| compound | system | functional | remark | shift of the local bands in cation layer 1 caused by the defect, measured from the Fermi energy [eV] | shift of the local bands in cation layer 2 caused by the defect, measured from the Fermi energy [eV] | shift of the local bands in cation layer 3 caused by the defect, measured from the Fermi energy [eV] | shift of the local bands in cation layer 4 caused by the defect, measured from the Fermi energy [eV] | shift of the local bands in cation layer 5 caused by the defect, measured from the Fermi energy [eV] | shift of the local bands in cation layer 6 caused by the defect, measured from the Fermi energy [eV] |
|---|---|---|---|---|---|---|---|---|---|
| short-circuited RhAl(110)/wurtzite AlN(0001)/RhAl(110) capacitor | 8 cation planes thick, CsCl-type RhAl strained to fit the film, abrupt single-domain model, polarized from bottom to top, with one N moved from the film's outermost layer into the electrode at the top interface, one per 83 Å², neutral cell, planes counted from the interface that the polarization points away from | r2SCAN+rVV10 | not checked against measurements; the electrode is strained by up to 6.4% | -0.01 | -0.04 | -0.07 | -0.10 | -0.13 | -0.16 |